Computed values

[PBE+D3] MgZn2Cd2O5 (Cm) (remark: doubtful: it includes the strain energy of another functional's geometry): E_mix (ref. MgZn4O5 and MgCd4O5, both Cm) = 9.523 meV atom⁻¹